Calculated properties

Crystal; Symmetry; Theory; Formation enthalpy [eV per atom]
Ni2Cu5; C2/c; r2SCAN; 0.04
tetragonal Mn2AlIn; P4/mmm, no. 123; HSE06; -0.02